the second transition state in the aqueous cleavage of the Si-C bond of SiF3-CH2F (a cluster model of a low-k film, as made or after a plasma) by OH⁻, 3 further explicit waters, etchant at 1 mol/L, associative path; at this point: Si-O forms, Si-C breaks and H transfer by ωB97M-V/SMD//B3LYP-D4 -> Si-C Wiberg bond order (bond to the leaving group) 0.28, intrinsic atomic orbital charge on the central Si 1.95 e, intrinsic atomic orbital charge on the leaving C -0.38 e, Si-O Wiberg bond order (forming bond) 0.43
intermediate in the aqueous cleavage of the Si-C bond of Si(OH)F2-CH3 (a cluster model of a low-k organosilicate) by OH⁻ with N(CH3)4⁺, 3 further explicit waters, etchant at 1 mol/L, its parts already together, associative path; at this point: adduct by ωB97M-V/SMD//B3LYP-D4 -> Si-C Wiberg bond order (bond to the leaving group) 0.76, intrinsic atomic orbital charge on the central Si 1.85 e, intrinsic atomic orbital charge on the leaving C -0.93 e